{"formula": "HgZnCl4", "case": "2D sheet", "xc": "HSE06@PBE", "ionisation energy [eV]": 8.4}